compound, case, method, remark, shortest distance from the molecule's O to the surface's H [Å], shortest distance from the molecule's Mo to an inhibitor's O [Å], height of the precursor's Mo above the undisturbed layer's top heavy atom [Å], net Bader charge of the adsorbed molecule [e]
amorphous Al2O3 with 7.2 OH per nm², "MoO2Cl2 adsorbed on a full inhibitor layer of methanesulfonic acid (bound by MeSO3H + OH* → CH3SO3* + H2O; 3.6 per nm²), 1.11 nm² cell", r2SCAN+rVV10, one patch of a glass that a learned potential made; the slab has a lower form, 1.72, 2.29, 0.0, -0.05